Relaxed structures from a DFT study of interstitial H in amorphous In2O3 (in cells of 150 atoms)

They can include metastable forms and reference structures, such as a clean host or a free molecule. Learned potentials proposed many of the starting structures, and made any amorphous part.

A periodic cell (HIn60O90, charge +1), relaxed in HSE06:
151
Lattice="12.5495 0 0 0 12.5495 0 0 0 12.5495" pbc="T T T"
O 10.532 7.596 0.139
In 11.443 12.034 0.149
In 5.427 12.12 0.058
In 9.055 6.136 0.355
O 7.323 4.902 0.484
In 5.488 5.738 0.529
O 10.258 4.245 0.567
In 12.473 8.283 0.554
O 3.765 4.67 0.676
In 3.362 9.031 0.717
O 5.283 10.162 0.738
O 1.766 2.213 0.897
In 12.279 3.311 0.911
O 1.92 7.429 0.93
H 7.431 4.038 0.99
O 11.313 10.047 1.011
O 7.62 7.734 1.088
In 9.291 9.25 1.116
O 10.008 0.468 1.194
O 1.037 4.892 1.234
O 7.749 2.619 1.318
In 1.875 12.478 1.351
In 8.018 0.403 1.858
O 1.97 10.28 1.981
O 5.904 12.51 2.123
In 2.681 3.657 2.23
O 8.025 10.705 2.213
O 12.512 12.325 2.183
O 9.24 5.847 2.465
In 9.274 3.649 2.551
O 12.341 8.036 2.664
O 4.251 8.777 2.715
O 4.412 2.688 2.793
O 11.349 2.9 2.775
O 5.811 5.87 2.812
In 5.952 10.239 2.822
In 12.35 10.27 2.915
In 1.443 6.712 2.951
In 10.938 0.745 3.088
O 9.435 8.392 3.14
O 2.63 0.333 3.258
In 7.632 6.998 3.254
O 9.004 1.396 3.482
In 4.649 0.741 3.632
O 3.001 5.366 3.579
In 5.878 3.78 3.668
In 10.789 6.866 3.763
In 4.386 7.055 3.848
O 10.561 11.105 3.848
O 7.833 3.922 4.048
In 2.782 10.015 3.998
O 6.812 8.747 4.138
O 1.502 2.983 4.24
In 8.687 10.063 4.197
O 4.629 11.152 4.181
O 0.211 5.783 4.371
O 2.397 7.933 4.519
In 12.052 3.77 4.626
O 10.312 4.943 4.645
O 0.787 10.716 4.749
O 6.164 1.782 4.756
In 1.528 0.869 4.903
O 11.902 0.962 5.039
O 7.414 11.596 5.048
In 8.062 1.035 5.248
O 4.763 4.053 5.523
In 2.628 4.285 5.489
O 7.438 6.276 5.532
O 11.27 7.964 5.481
In 11.366 11.53 5.681
O 3.829 0.776 5.91
In 8.711 4.601 5.854
O 4.877 7.178 5.868
O 8.789 9.464 6.226
O 3.204 10.077 6.223
In 0.315 6.928 6.284
In 4.873 11.416 6.266
O 9.631 12.502 6.509
In 5.287 2.191 6.631
O 8.806 2.504 6.551
O 11.659 3.445 6.628
In 7.064 8.103 6.602
In 3.187 7.959 6.726
O 2.05 5.86 6.766
O 1.365 12.545 6.783
In 5.591 5.402 6.873
In 10.816 1.627 7.122
In 1.295 10.48 7.109
In 7.918 11.229 7.116
O 2.36 3.054 7.166
O 6.29 0.229 7.323
In 10.385 8.422 7.327
O 6.059 9.95 7.342
O 11.642 10.3 7.263
O 1.31 8.399 7.537
O 6.41 3.609 7.894
O 11.584 6.666 7.94
In 2.647 1.103 7.951
O 8.978 4.827 7.963
O 6.269 6.755 8.237
O 8.583 7.719 8.165
In 11.174 4.667 8.335
O 4.125 5.203 8.438
O 11.844 0.447 8.533
O 4.439 2.014 8.592
In 8.282 2.813 8.609
In 2.143 4.621 8.674
O 3.747 8.461 8.751
O 3.8 11.798 8.9
O 8.462 10.876 9.039
O 10.39 2.675 9.118
O 0.368 3.848 9.248
In 5.005 10.049 9.284
O 1.013 10.542 9.304
In 11.432 11.03 9.273
In 5.651 0.541 9.373
In 7.827 5.895 9.384
O 10.559 9.059 9.471
O 7.622 1.217 9.838
In 12.502 1.894 9.841
In 4.951 3.767 9.759
In 4.705 6.908 9.831
In 1.803 8.53 9.819
In 8.394 8.948 9.858
O 1.948 1.155 10.013
O 6.228 8.604 10.21
O 10.833 5.311 10.339
O 2.542 6.554 10.299
In 10.956 7.301 10.503
O 8.183 3.77 10.58
O 5.945 11.46 10.616
In 2.284 11.626 10.647
O 2.928 3.911 10.677
O 5.864 5.411 10.723
In 8.362 11.905 10.826
O 8.668 7.001 10.899
O 10.455 11.869 10.895
In 10.194 3.557 11.139
O 0.255 8.015 11.105
O 5.226 2.169 11.215
O 3.01 9.722 11.246
In 3.022 2.134 11.693
O 11.749 2.268 11.745
In 7.215 2.395 11.839
O 8.293 9.898 11.83
In 2.303 5.67 12.145
O 0.843 11.995 12.108
In 6.46 8.784 12.259
O 3.461 0.146 12.359
O 7.386 0.338 12.385
O 4.721 7.503 12.369

A periodic cell (HIn60O90, charge +1), relaxed in r2SCAN:
151
Lattice="12.5495 0 0 0 12.5495 0 0 0 12.5495" pbc="T T T"
In 5.457 12.211 0.029
O 10.523 7.609 0.152
In 11.404 12.209 0.184
In 9.01 6.147 0.307
O 10.261 4.22 0.504
O 7.394 4.799 0.48
In 5.61 5.769 0.527
In 12.467 8.359 0.529
O 3.836 4.708 0.671
In 3.367 9.042 0.667
O 5.254 10.207 0.682
O 1.747 2.217 0.879
In 12.286 3.295 0.917
O 1.924 7.452 0.886
O 11.285 10.133 0.985
O 7.566 7.711 1.08
In 9.296 9.275 1.095
O 1.047 4.901 1.213
O 9.931 0.65 1.255
In 1.855 12.496 1.341
O 7.423 2.574 1.796
In 7.946 0.404 1.944
O 1.936 10.284 1.949
O 5.852 12.463 2.127
In 2.68 3.688 2.191
O 8 10.706 2.209
O 12.457 12.432 2.187
In 9.19 3.717 2.27
O 9.265 5.837 2.469
O 12.347 8.098 2.644
O 4.266 8.724 2.637
O 4.355 2.616 2.723
O 11.237 2.977 2.793
O 5.892 5.778 2.822
In 5.919 10.211 2.777
In 1.461 6.755 2.903
In 12.321 10.335 2.884
O 9.419 8.403 3.119
In 10.857 0.808 3.168
O 2.577 0.272 3.271
In 7.657 7 3.253
In 5.969 3.646 3.437
O 3.011 5.387 3.535
In 4.597 0.708 3.639
O 8.897 1.304 3.687
In 10.82 6.941 3.769
In 4.429 7.026 3.811
O 10.508 11.12 3.828
In 2.739 10.034 3.986
H 8.203 2.809 4.146
O 7.994 3.778 4.128
O 6.778 8.707 4.139
O 4.594 11.102 4.143
O 1.449 2.994 4.207
In 8.646 10.056 4.201
O 0.235 5.819 4.318
O 2.412 7.951 4.5
In 11.998 3.845 4.62
O 6.177 1.79 4.693
O 0.75 10.752 4.742
In 1.483 0.883 4.906
O 10.365 5.175 4.865
O 11.85 0.943 5.093
O 7.28 11.452 5.106
O 4.794 4.057 5.387
In 2.642 4.288 5.426
In 7.937 0.868 5.461
O 7.439 6.205 5.513
O 11.334 8.06 5.482
In 11.326 11.464 5.681
O 4.9 7.195 5.835
O 3.834 0.755 5.858
In 8.782 4.637 5.99
O 8.797 9.411 6.217
O 3.196 10.098 6.223
In 4.937 11.371 6.216
In 0.318 6.916 6.269
In 5.221 2.24 6.564
O 8.83 2.489 6.55
O 11.665 3.434 6.625
In 7.048 8.079 6.59
O 9.588 12.419 6.551
O 2.068 5.855 6.738
In 3.189 7.97 6.687
O 1.354 0.014 6.794
In 5.598 5.381 6.795
In 10.815 1.588 7.096
O 2.457 3.045 7.115
In 1.28 10.498 7.133
O 6.316 0.25 7.204
In 7.928 11.127 7.213
In 10.406 8.4 7.345
O 11.627 10.28 7.296
O 6.07 9.94 7.411
O 1.302 8.397 7.528
O 6.429 3.604 7.825
In 2.668 1.089 7.95
O 11.604 6.636 7.963
O 9.001 4.791 8.077
O 6.255 6.755 8.178
O 8.589 7.701 8.172
In 11.221 4.623 8.371
O 4.16 5.181 8.402
O 11.836 0.398 8.517
O 4.466 2.007 8.589
In 8.273 2.753 8.623
In 2.174 4.62 8.656
O 3.749 8.449 8.712
O 3.825 11.818 8.896
O 10.425 2.631 9.118
O 8.665 10.854 9.083
O 0.421 3.781 9.236
In 5.697 0.521 9.307
O 0.99 10.544 9.318
In 11.337 11.024 9.302
In 7.788 5.907 9.379
In 4.951 10.042 9.355
O 7.694 1.005 9.538
O 10.605 9.002 9.509
In 5.007 3.751 9.732
In 12.491 1.835 9.848
In 4.71 6.897 9.797
In 1.788 8.521 9.765
In 8.438 8.943 9.892
O 1.96 1.158 10.011
O 2.539 6.537 10.229
O 6.256 8.592 10.185
O 10.879 5.218 10.399
In 10.995 7.222 10.501
O 8.133 3.586 10.628
O 6.009 11.47 10.623
O 2.969 3.939 10.666
O 5.949 5.413 10.659
In 2.266 11.636 10.651
In 8.339 11.997 10.848
O 8.704 6.992 10.879
O 10.436 11.947 10.943
In 10.149 3.433 11.12
O 0.29 7.971 11.107
O 3.086 9.728 11.161
O 5.251 2.227 11.273
In 3.048 2.156 11.684
O 11.728 2.152 11.79
O 8.276 9.938 11.85
In 2.355 5.693 12.118
O 0.815 11.973 12.117
In 6.439 8.816 12.238
O 3.454 0.153 12.342
In 7.046 2.78 12.261
O 4.715 7.476 12.297
O 7.386 0.578 12.394

A periodic cell (HIn60O90, charge +1), relaxed in HSE06:
151
Lattice="12.5495 0 0 0 12.5495 0 0 0 12.5495" pbc="T T T"
In 5.456 12.2 0.035
O 10.505 7.606 0.145
In 11.412 12.13 0.189
In 8.982 6.158 0.298
O 10.276 4.261 0.488
O 7.368 4.817 0.467
In 5.599 5.772 0.538
In 12.449 8.32 0.541
O 3.83 4.731 0.669
In 3.361 9.04 0.701
O 5.255 10.209 0.705
O 1.767 2.231 0.875
In 12.291 3.303 0.901
O 1.911 7.453 0.916
O 11.293 10.096 1.003
O 7.572 7.73 1.071
In 9.287 9.271 1.1
O 1.054 4.89 1.196
O 9.956 0.565 1.253
In 1.855 12.511 1.357
O 7.548 2.55 1.719
In 7.962 0.401 1.917
O 1.956 10.302 1.984
O 5.862 12.485 2.129
In 2.699 3.695 2.173
In 9.208 3.748 2.247
O 7.992 10.696 2.22
O 12.464 12.405 2.2
O 9.235 5.852 2.453
O 12.339 8.087 2.65
O 4.266 8.727 2.666
O 4.382 2.663 2.751
O 11.235 2.966 2.768
O 5.877 5.797 2.845
In 5.92 10.221 2.788
In 1.449 6.756 2.925
In 12.337 10.324 2.898
O 9.412 8.4 3.122
In 10.857 0.789 3.156
In 7.644 7.02 3.224
O 2.582 0.353 3.27
In 5.935 3.705 3.537
O 2.995 5.382 3.536
In 4.607 0.733 3.632
O 8.897 1.26 3.683
In 10.806 6.949 3.783
In 4.405 7.026 3.824
O 10.524 11.091 3.845
In 2.747 10.017 4
H 8.18 2.778 4.079
O 7.983 3.747 4.091
O 6.788 8.705 4.141
O 4.584 11.12 4.128
O 1.425 3 4.241
In 8.651 10.057 4.199
O 0.212 5.824 4.322
O 2.406 7.942 4.506
In 11.982 3.852 4.598
O 6.17 1.804 4.721
O 0.765 10.736 4.748
O 10.328 5.154 4.807
In 1.471 0.887 4.911
O 11.851 0.919 5.083
O 7.287 11.451 5.111
O 4.783 4.065 5.419
In 2.631 4.278 5.427
In 7.935 0.867 5.453
O 7.416 6.168 5.537
O 11.333 8.05 5.488
In 11.328 11.467 5.685
O 4.875 7.18 5.838
O 3.866 0.738 5.873
In 8.779 4.61 5.97
O 8.795 9.405 6.21
O 3.212 10.093 6.222
In 4.954 11.373 6.19
In 0.33 6.928 6.27
O 9.586 12.419 6.549
In 5.21 2.235 6.59
O 8.798 2.482 6.559
O 11.6 3.429 6.585
In 7.06 8.066 6.579
O 2.047 5.824 6.736
In 3.203 7.982 6.711
O 1.38 0.007 6.791
In 5.591 5.385 6.819
In 10.789 1.589 7.102
O 2.515 3.013 7.107
In 1.293 10.491 7.127
O 6.321 0.226 7.215
In 7.931 11.118 7.199
In 10.403 8.397 7.341
O 11.641 10.286 7.292
O 6.069 9.929 7.376
O 1.323 8.395 7.531
O 6.408 3.602 7.841
O 11.585 6.628 7.911
In 2.695 1.056 7.961
O 8.98 4.797 8.06
O 6.241 6.779 8.17
O 8.581 7.717 8.167
In 11.215 4.628 8.337
O 4.15 5.189 8.418
O 11.818 0.411 8.522
O 4.479 1.987 8.619
In 8.265 2.767 8.636
In 2.19 4.566 8.626
O 3.75 8.469 8.739
O 3.823 11.802 8.92
O 10.419 2.655 9.099
O 8.582 10.844 9.088
O 0.421 3.763 9.152
In 5.717 0.505 9.301
In 7.78 5.933 9.348
In 4.995 10.046 9.307
O 1.005 10.545 9.319
In 11.382 11.018 9.298
O 10.595 9.009 9.488
O 7.694 1.02 9.554
In 5.002 3.757 9.745
In 12.496 1.848 9.829
In 4.708 6.904 9.803
In 1.803 8.534 9.811
In 8.434 8.943 9.896
O 1.953 1.147 10.006
O 6.249 8.598 10.198
O 2.575 6.577 10.29
O 10.928 5.246 10.354
In 10.982 7.241 10.506
O 8.164 3.579 10.64
O 5.958 5.427 10.624
O 5.985 11.467 10.622
O 2.954 3.929 10.655
In 2.272 11.633 10.672
In 8.349 11.996 10.84
O 8.714 6.98 10.855
O 10.447 11.894 10.939
In 10.177 3.492 11.097
O 0.268 7.987 11.113
O 3.02 9.727 11.232
O 5.253 2.279 11.302
In 3.049 2.151 11.67
O 11.747 2.225 11.751
O 8.277 9.927 11.852
In 2.351 5.702 12.134
O 0.823 12.003 12.133
In 7.072 2.776 12.247
In 6.431 8.834 12.245
O 3.462 0.165 12.349
O 4.737 7.492 12.349
O 7.377 0.542 12.378

A periodic cell (HIn60O90, charge -1), relaxed in r2SCAN:
151
Lattice="12.5495 0 0 0 12.5495 0 0 0 12.5495" pbc="T T T"
In 5.462 12.21 0.024
O 10.542 7.527 0.141
In 11.402 12.117 0.156
In 9.026 6.059 0.339
O 7.34 4.808 0.478
In 12.476 8.264 0.514
O 10.153 4.087 0.591
In 5.586 5.779 0.624
O 3.856 4.624 0.653
In 3.398 9.049 0.666
O 5.289 10.232 0.683
O 1.752 2.2 0.871
In 12.24 3.304 0.92
O 1.941 7.455 0.935
O 11.312 10.064 0.949
O 7.662 7.706 1.082
In 9.319 9.207 1.099
O 9.945 0.532 1.219
O 1.032 4.88 1.181
In 1.873 12.491 1.298
O 7.358 2.544 1.791
In 7.969 0.397 1.901
O 1.95 10.293 1.89
O 12.493 12.372 2.13
O 5.864 12.454 2.136
In 2.675 3.671 2.192
O 8.031 10.696 2.17
In 9.152 3.615 2.542
O 9.306 5.813 2.478
O 12.337 8.078 2.644
O 4.281 8.856 2.669
O 4.343 2.618 2.787
O 11.318 2.937 2.803
O 5.865 5.861 2.827
In 5.953 10.268 2.822
In 12.344 10.29 2.864
In 1.464 6.786 2.963
In 10.931 0.776 3.104
O 9.46 8.386 3.148
O 2.612 0.176 3.256
In 7.693 6.943 3.331
In 6.015 3.614 3.446
O 9.021 1.424 3.531
O 3.032 5.417 3.472
In 4.622 0.697 3.667
In 10.828 6.866 3.773
In 4.437 7.11 3.784
O 10.56 11.124 3.806
In 2.777 10.118 3.953
O 6.812 8.741 4.122
O 1.498 2.977 4.167
O 7.865 4.005 4.151
In 8.694 10.067 4.177
O 0.222 5.779 4.315
O 4.662 11.146 4.28
O 2.451 8.024 4.43
In 12.032 3.782 4.636
O 6.171 1.767 4.703
O 0.756 10.767 4.709
O 10.365 5.062 4.832
In 1.532 0.865 4.888
O 11.908 0.974 5.043
O 7.472 11.599 5
In 8.056 1.045 5.288
O 4.8 4.058 5.404
In 2.675 4.309 5.358
O 7.506 6.343 5.542
O 11.325 7.969 5.5
In 11.357 11.52 5.665
O 3.734 0.857 5.845
O 4.904 7.241 5.813
In 8.732 4.639 5.958
O 8.781 9.475 6.213
O 3.104 10.088 6.209
In 0.245 6.811 6.39
In 4.722 11.44 6.413
O 2.138 5.955 6.508
O 9.635 12.494 6.511
In 5.246 2.239 6.56
O 8.833 2.516 6.569
O 11.688 3.42 6.646
In 3.126 7.95 6.63
In 6.999 8.159 6.566
O 1.341 0 6.794
In 5.526 5.415 6.798
O 2.366 3.146 7.08
In 7.897 11.247 7.13
O 6.236 0.267 7.182
In 10.823 1.605 7.158
O 11.599 10.258 7.245
In 1.235 10.471 7.153
In 10.329 8.395 7.3
O 6.066 9.993 7.392
O 1.245 8.361 7.547
O 6.389 3.631 7.839
In 2.541 1.232 7.93
O 11.387 6.574 7.969
O 9 4.776 8.086
O 6.223 6.777 8.151
O 8.52 7.743 8.162
O 4.063 5.215 8.399
O 11.823 0.309 8.51
In 11.275 4.513 8.46
O 4.396 2.034 8.564
In 8.235 2.77 8.631
In 2.024 4.628 8.643
O 3.741 8.46 8.643
O 3.872 11.776 8.708
H 0.939 5.995 8.919
O 8.66 10.858 9.016
O 10.345 2.549 9.152
O 0.397 3.391 9.174
In 5.636 0.541 9.283
In 7.769 5.921 9.334
O 0.973 10.502 9.325
In 11.279 10.958 9.262
In 4.95 10.022 9.364
O 7.647 0.983 9.474
O 10.592 8.96 9.491
In 4.936 3.794 9.708
In 4.743 6.917 9.766
In 1.807 8.468 9.754
In 8.437 8.944 9.884
O 1.997 1.092 10.011
In 12.435 1.597 9.984
O 6.253 8.583 10.222
In 10.995 7.138 10.444
O 11.027 5.103 10.5
O 5.968 5.412 10.607
O 2.814 6.791 10.559
O 5.973 11.49 10.597
In 2.272 11.607 10.617
O 8.121 3.541 10.657
O 2.887 3.974 10.656
O 8.767 6.929 10.843
In 8.32 12.004 10.792
O 10.432 11.959 10.895
O 0.281 7.915 11.075
O 3.15 9.765 11.127
O 5.217 2.252 11.235
In 10.117 3.361 11.168
In 3.036 2.177 11.669
O 8.308 9.936 11.821
O 11.676 2.07 11.867
O 0.805 12.026 12.042
In 2.36 5.666 12.17
O 3.464 0.16 12.328
In 7.001 2.81 12.282
In 6.488 8.819 12.289
O 7.377 0.579 12.358
O 4.806 7.534 12.492

A periodic cell (HIn60O90, charge -1), relaxed in HSE06:
151
Lattice="12.5495 0 0 0 12.5495 0 0 0 12.5495" pbc="T T T"
In 5.458 12.191 0.024
O 10.524 7.518 0.139
In 11.392 12.058 0.157
In 8.996 6.068 0.34
O 7.3 4.839 0.441
In 12.455 8.23 0.524
O 10.158 4.115 0.587
O 3.856 4.663 0.681
In 5.574 5.807 0.705
In 3.39 9.043 0.692
O 5.29 10.225 0.696
O 1.777 2.206 0.873
In 12.234 3.316 0.917
O 1.923 7.452 0.956
O 11.31 10.033 0.962
O 7.653 7.72 1.077
In 9.305 9.203 1.102
O 9.958 0.497 1.21
O 1.038 4.862 1.163
In 1.863 12.504 1.311
O 7.404 2.557 1.77
In 7.977 0.4 1.88
O 1.973 10.309 1.916
O 12.487 12.341 2.123
O 5.872 12.46 2.132
In 2.684 3.675 2.192
O 8.032 10.695 2.174
In 9.165 3.635 2.547
O 9.269 5.821 2.474
O 12.329 8.068 2.649
O 4.291 8.842 2.685
O 4.36 2.643 2.795
O 11.319 2.928 2.792
In 5.953 10.273 2.825
O 5.868 5.87 2.866
In 12.352 10.278 2.872
In 1.449 6.784 2.985
In 10.938 0.763 3.09
O 9.46 8.384 3.149
O 2.608 0.245 3.251
In 7.692 6.972 3.34
O 9.029 1.392 3.516
In 6.021 3.608 3.478
O 3.011 5.411 3.48
In 4.622 0.707 3.651
In 10.815 6.862 3.789
In 4.41 7.095 3.795
O 10.579 11.105 3.821
In 2.781 10.097 3.96
O 6.827 8.769 4.121
O 1.492 2.989 4.2
O 7.869 3.96 4.161
In 8.706 10.074 4.171
O 0.198 5.782 4.318
O 4.646 11.16 4.265
O 2.449 8.018 4.427
In 12.028 3.779 4.631
O 6.168 1.754 4.706
O 0.774 10.75 4.704
O 10.344 5.024 4.778
In 1.534 0.871 4.895
O 11.93 0.952 5.014
O 7.507 11.61 5.003
In 8.068 1.054 5.274
O 4.794 4.051 5.423
In 2.673 4.3 5.379
O 7.563 6.371 5.506
O 11.324 7.95 5.512
In 11.372 11.533 5.665
O 4.891 7.214 5.806
O 3.743 0.861 5.852
In 8.732 4.634 5.946
O 8.795 9.476 6.205
O 3.114 10.072 6.203
In 0.261 6.826 6.403
In 4.718 11.442 6.397
O 2.142 5.966 6.484
In 7.017 8.151 6.542
O 9.655 12.5 6.515
In 5.26 2.224 6.564
O 8.805 2.509 6.582
O 11.649 3.404 6.63
In 3.136 7.947 6.644
In 5.486 5.403 6.827
O 1.359 12.547 6.797
O 2.379 3.145 7.11
In 1.255 10.469 7.149
In 7.906 11.24 7.107
O 6.242 0.251 7.163
In 10.793 1.608 7.195
O 11.623 10.277 7.243
In 10.332 8.4 7.298
O 6.068 9.98 7.343
O 1.266 8.368 7.558
O 6.371 3.622 7.829
In 2.569 1.22 7.926
O 11.384 6.564 7.937
O 8.967 4.785 8.067
O 6.216 6.797 8.107
O 8.518 7.764 8.158
In 11.263 4.518 8.439
O 4.053 5.211 8.419
O 11.813 0.331 8.549
O 4.416 2.012 8.58
In 8.218 2.786 8.644
O 3.909 11.748 8.65
In 2.021 4.615 8.67
O 3.744 8.461 8.665
H 0.964 6.002 8.901
O 8.559 10.855 9.02
O 10.326 2.579 9.137
In 5.652 0.505 9.244
O 0.379 3.403 9.16
In 7.767 5.966 9.294
In 5 10.013 9.296
O 0.993 10.508 9.326
In 11.341 10.954 9.27
O 7.636 0.99 9.474
O 10.587 8.974 9.468
In 4.936 3.784 9.714
In 4.744 6.908 9.761
In 1.819 8.47 9.788
In 8.437 8.954 9.886
O 2.015 1.072 10.006
In 12.467 1.622 9.989
O 6.242 8.579 10.222
O 11.012 5.131 10.459
O 6.002 5.411 10.515
In 10.979 7.157 10.45
O 2.826 6.796 10.587
O 5.933 11.486 10.59
O 8.142 3.495 10.685
O 2.886 3.962 10.669
In 2.26 11.598 10.657
O 8.765 6.939 10.824
In 8.317 12.009 10.782
O 10.422 11.887 10.898
O 0.258 7.936 11.078
In 10.133 3.4 11.158
O 3.076 9.757 11.187
O 5.208 2.3 11.276
In 3.047 2.165 11.674
O 11.689 2.128 11.841
O 8.294 9.926 11.821
O 0.791 12.064 12.052
In 2.371 5.668 12.185
O 3.463 0.154 12.336
In 7 2.822 12.288
In 6.477 8.822 12.282
O 7.363 0.557 12.351
O 4.812 7.537 12.524

A periodic cell (HIn60O90, charge -1), relaxed in r2SCAN:
151
Lattice="12.5495 0 0 0 12.5495 0 0 0 12.5495" pbc="T T T"
In 11.517 11.723 0.14
O 10.358 7.489 0.179
In 8.808 6.087 0.317
H 10.191 1.323 0.415
O 10.043 4.271 0.476
O 7.168 4.769 0.511
In 12.387 7.56 0.54
In 5.373 5.686 0.557
O 3.559 4.663 0.718
In 3.255 8.992 0.713
O 5.201 10.207 0.657
O 1.704 2.308 0.881
In 12.21 3.651 0.857
O 10.063 0.535 0.975
O 1.938 7.297 1.044
O 11.316 9.849 1.018
O 7.503 7.741 1.086
In 9.28 9.167 1.078
In 1.838 0.011 1.334
O 7.706 2.44 1.558
In 7.944 0.348 1.83
O 1.937 10.279 1.992
O 8.002 10.709 2.14
O 12.444 12.231 2.102
O 5.84 12.466 2.085
In 2.603 3.602 2.391
In 9.138 3.708 2.408
O 0.69 4.64 2.413
O 9.141 5.859 2.489
O 4.44 2.674 2.687
O 11.148 2.852 2.704
O 12.293 7.808 2.722
O 4.225 8.773 2.672
In 5.881 10.242 2.728
O 5.795 5.853 2.82
In 12.388 10.113 2.836
In 10.997 0.741 3.086
In 1.435 6.57 3.137
O 2.584 0.336 3.233
O 9.333 8.424 3.154
In 7.56 7.034 3.263
O 9.024 0.982 3.492
In 4.613 0.757 3.59
In 5.903 3.766 3.617
O 3.134 5.367 3.674
O 10.566 10.986 3.737
In 10.653 6.946 3.793
In 4.396 7.087 3.865
In 2.762 10.024 4.008
O 7.885 3.786 4.097
O 6.731 8.805 4.117
O 4.584 11.163 4.126
In 8.604 10.141 4.163
O 1.618 2.885 4.343
In 12.16 3.831 4.36
O 2.415 7.958 4.586
O 6.149 1.77 4.708
O 10.467 5.09 4.714
O 0.768 10.647 4.739
O 0.637 5.602 4.904
O 11.941 0.824 5.021
In 1.591 0.867 4.977
O 7.277 11.582 5.101
In 8.039 1.032 5.253
O 4.748 4.042 5.509
O 7.491 6.306 5.455
O 11.314 7.949 5.532
In 2.518 4.422 5.583
In 11.339 11.38 5.582
In 8.762 4.609 5.792
O 3.805 0.8 5.874
O 4.944 7.253 5.877
O 8.795 9.488 6.179
In 4.973 11.438 6.179
O 3.233 10.149 6.252
O 11.77 3.315 6.404
In 0.375 6.981 6.439
O 9.633 12.429 6.438
O 8.898 2.484 6.504
In 5.282 2.218 6.599
In 7.054 8.12 6.576
In 5.573 5.401 6.843
In 3.228 8.024 6.768
O 1.355 0.053 6.867
In 10.898 1.527 7.012
O 2.222 6.035 6.992
In 1.307 10.55 7.161
In 7.946 11.241 7.165
O 6.279 0.26 7.292
O 2.313 3.162 7.267
In 10.361 8.442 7.329
O 11.637 10.285 7.26
O 6.093 9.983 7.365
O 1.307 8.492 7.603
O 6.494 3.626 7.857
O 9.069 4.853 7.883
In 2.627 1.203 8.019
In 11.257 4.538 8.006
O 11.597 6.601 8.081
O 8.568 7.726 8.125
O 6.269 6.774 8.189
O 4.199 5.187 8.458
O 11.791 0.426 8.581
O 4.466 2.055 8.578
In 8.376 2.788 8.591
In 2.152 4.741 8.776
O 3.758 8.53 8.774
O 10.492 2.749 8.988
O 8.669 10.834 9.034
O 3.801 11.877 8.993
O 0.291 3.98 9.316
In 7.787 5.833 9.316
In 5.023 10.101 9.276
O 0.984 10.606 9.337
In 11.35 10.987 9.265
In 5.715 0.616 9.38
O 10.616 8.935 9.47
O 7.741 1.095 9.602
In 5.03 3.775 9.75
In 4.712 6.933 9.821
In 1.755 8.583 9.848
In 12.409 1.913 9.908
In 8.476 8.894 9.902
O 1.908 1.261 10.05
O 2.535 6.59 10.193
O 6.251 8.613 10.178
In 11.063 6.996 10.327
O 8.285 3.819 10.508
O 6.03 11.48 10.582
In 2.304 11.691 10.64
O 2.992 3.961 10.658
O 5.907 5.443 10.7
O 8.709 6.909 10.808
In 8.362 11.951 10.8
In 10.456 4.13 10.917
O 10.467 11.835 10.943
O 0.178 8.03 11.086
O 5.332 2.236 11.244
O 2.972 9.745 11.264
O 11.592 2.477 11.731
In 3.043 2.238 11.758
O 8.271 9.898 11.828
In 2.198 5.658 12.025
In 7.245 2.823 12.116
O 0.862 12.093 12.077
In 6.381 8.802 12.232
O 7.405 0.489 12.321
O 0.158 5.428 12.321
O 4.651 7.477 12.319
O 3.468 0.225 12.353
In 5.452 12.203 12.541
